pristine Ni(111), ordered monolayer of the phosphonic acid C6H7O3P (R-PO(OH)2 → RPO3H* + ½ H2, R = phenyl), 2-molecule cell, 3.85 molecules/nm²
functional: r2SCAN+rVV10 on rev-vdW-DF2 geometries
remark: not checked against measurements
reaction energy per molecule relative to the uncoated surface and gas-phase molecules (negative = favorable): -2.33 eV
Φ_bare: 5.01 eV

ordered Hf0.5Zr0.5O2 [P-1], point defect Ti_i, ordered alloy, under the most favorable growth conditions for the defect, Δμ_Ti = -0.28 eV relative to the elemental phase
functional: r2SCAN with HSE06 band edges
remark: a lower state may be missing; not checked against measurements
ΔE_f(q = -1) with the Fermi energy at the VBM: 8.07 eV
ΔE_f(q = -2) with the Fermi energy at the VBM: 13.21 eV

c-Si, Zn_Si–C_i center, net magnetization 1 μB (q = +1), 0 μB (q = 0)
functional: HSE06
remark: it has rearranged away from the named sites; the same atoms are lower as another defect
generalized coordinate change ΔQ, charge states +1/0: 4.59 amu^½ Å
peak atomic displacement for the +1/0 charge-state pair: 0.48 Å

α-cristobalite SiO2(101) with 4.9 single silanols per nm², band of the umbrella of CH3 bonded to C (mixed with the bend of CH bonded to two C and Ru; C-C stretch of CH bonded to two C and Ru; 2 modes per cell) at the reacting site before the step O-Ru(EtCp)* + N2H4 → O-Ru(NHNH2)* + EtCpH (earlier: Ru(EtCp)(dmpd) binds at O-H and loses dmpd as Hdmpd; dmpd = 2,4-dimethylpentadienyl), 1.6 nm² cell
functional: r2SCAN+rVV10
remark: not checked against measurements
infrared band strength per cell for out-of-plane polarisation: 0.1 km/mol